First-principles data

interstitial B near the interface of amorphous Al2O3 on amorphous InGa3Zn2O8, 1.4 Å into the amorphous InGa3Zn2O8 from interface 2, bonded to 4 O at charge +3, bonded to 1 Ga + 2 O at charge +1 by HSE (remark: one site in one model; one charge is only metastable; the glass itself may hold the carrier; includes a wider rearrangement of the stack; the defect moves or rebonds away from this site; not converged with the cell's size; an unsure charge correction; its depth differs with its charge; this method missed its lab check) -> transition level above valence band of amorphous InGa3Zn2O8 (+3/+1) 3.48 eV, transition level below conduction band of amorphous InGa3Zn2O8 (+3/+1) -0.61 eV, transition level above valence band of amorphous Al2O3 (+3/+1) 3.09 eV, transition level below conduction band of amorphous Al2O3 (+3/+1) 2.34 eV
zinc substituting for hafnium near the interface of amorphous HfO<sub>2</sub> on amorphous InGa<sub>3</sub>Zn<sub>2</sub>O<sub>8</sub>, layer: amorphous HfO<sub>2</sub>, distance from interface 2: 2.5 Å, bonded atoms: 6 O by HSE (remark: one site in one model; the glass itself may hold the carrier; includes a wider rearrangement of the stack; involves a charge at which the stack's own anions bond to each other; this method missed its lab check) -> transition level above valence band of amorphous InGa3Zn2O8 (+3/+2) 0.95 eV, transition level below conduction band of amorphous InGa3Zn2O8 (+3/+2) 1.91 eV, transition level above valence band of amorphous HfO2 (+3/+2) 0.87 eV, transition level below conduction band of amorphous HfO2 (+3/+2) 4.68 eV